Computed values

MACE-MPA-0 (machine-learned potential) gives Co2CrFe3O8 [R-3m] (+1.5% biaxial strain in the (0001) plane, other dimensions held) a strain-induced change in total energy of 5.822 meV atom⁻¹ and an average in-plane stress (σ_xx + σ_yy)/2 (tensile > 0) of 5.516 GPa. MS2 gives 3C-SiC ((001) in-plane biaxial strain of +2%) a strain-induced change in total energy of 10.92 meV atom⁻¹ and an average in-plane stress (σ_xx + σ_yy)/2 (tensile > 0) of 8.562 GPa.